Computed values

compound & symmetry & theory & net moment [μB per atom] \\
\hline
NiAu$_{2}$F$_{8}$ & C2/m & rVV10 & 0.18 \\